Computed values

We ran GFN1-xTB (tight binding) on Ti₄NbC₄ in No. 87 and found that its elastic constant C44 is 102.2 GPa, its Poisson's ratio (Hill average) is 0.275, its longitudinal speed of sound in a polycrystal is 8.162 km/s, its transverse speed of sound in a polycrystal is 4.546 km/s and its elastic Debye temperature is 693.0 K.
When Hg₃SSe₂ in No. 119 is calculated with DFT-LDA, the elastic constant C44 is 22.73 GPa, the Poisson's ratio (Hill average) is 0.384, the longitudinal speed of sound in a polycrystal is 3.132 km/s, the transverse speed of sound in a polycrystal is 1.359 km/s and the elastic Debye temperature is 152.4 K.
We ran PET-OMAD-S (machine-learned potential) on TiTaRu₄Al₂ in No. 123 and found that its elastic constant C44 is 108.5 GPa, its Poisson's ratio (Hill average) is 0.276, its longitudinal speed of sound in a polycrystal is 6.032 km/s, its transverse speed of sound in a polycrystal is 3.353 km/s and its elastic Debye temperature is 461.6 K.
We ran PET-MAD-S 1.6+D3(BJ) (machine-learned potential) on MgCd₂HgSe₄ in No. 156 and found that its elastic constant C44 is 13.71 GPa, its Poisson's ratio (Hill average) is 0.358, its longitudinal speed of sound in a polycrystal is 3.538 km/s, its transverse speed of sound in a polycrystal is 1.666 km/s and its elastic Debye temperature is 183.9 K.